Computed values

When MoO₂I₂(ads) → MoOI₂(ads) + O(ads) on Mo(110) at a B precoverage of 23.2 nm⁻² (surface cell area 1.12 nm²) is calculated with r2SCAN+rVV10//rev-vdW-DF2 (remark: the same calculation in rev-vdW-DF2 missed its lab check on clean surfaces' barriers; the path may rise further; only an estimate, as no saddle converged), the activation barrier from the adsorbed reactant is 0.23 eV and the energy of the transition state relative to the gas-phase reactant is -1.51 eV. We ran optB88-vdW//rev-vdW-DF2 on the dissociation of adsorbed CH₃CO into adsorbed CH₂CO and H on Ir(111) (remark: the same calculation in rev-vdW-DF2 missed its lab check) and found that its activation barrier from the adsorbed reactant is 1.08 eV. When the reaction RuO(EtCp)* → Ru(EtCp)* + O* on Ru(10-15) is calculated with r2SCAN+rVV10//rev-vdW-DF2 (remark: the same calculation in rev-vdW-DF2 missed its lab check), the activation barrier from the adsorbed reactant is 0.60 eV. When Rh(CH₂CHCH₂)₃(ads) → Rh(CH₂CHCH₂)₂(CH₂CHCH)(ads) + H(ads) on Rh(111) at an O precoverage of 5.1 nm⁻² (surface cell area 1.57 nm²) is calculated with rev-vdW-DF2 (remark: this method missed its lab check on clean surfaces' barriers), the activation barrier from the adsorbed reactant is 0.78 eV and the energy of the transition state less that on the clean surface, both relative to the gas is 0.17 eV. When the reaction Al(iPr-amd)Cl* → AlCl* + iPr-amd* on Al/Co-terminated CoAl(110) (iPr-amd: N,N'-diisopropylacetamidinate) is calculated with optB88-vdW//rev-vdW-DF2 (remark: the same calculation in rev-vdW-DF2 missed its lab check; the program warned about an electronic state), the activation barrier from the adsorbed reactant is 0.82 eV.